Simulation summary

Calculations on a surface O atom (bonded to H and Si, and to Ga of the adsorbate; level with the adsorbate-free surface's top heavy atom) beside the adsorbed product of the step Ga-O-H* + HfCl4 → Ga-O-HfCl3* + HCl (earlier: GaMe3 binds at O-H and loses Me as CH4, then H2O replaces the grafted group's Me with OH, releasing CH4 (twice)) on low-cristobalite SiO₂ (101) facet terminated by single silanols at 4.9/nm² (adsorbed at an areal density of 0.61/nm²) with PBEsol ΔSCF on r2SCAN+rVV10 geometries (remark: its lab check passed, but had no case like this; the product may have lower forms) yield an O 1s BE (vs. E_vac of the adsorbate-free surface, one-point calibration to experiment) of 539.81 eV and an O 1s CLS relative to the substrate component of 1.87 eV.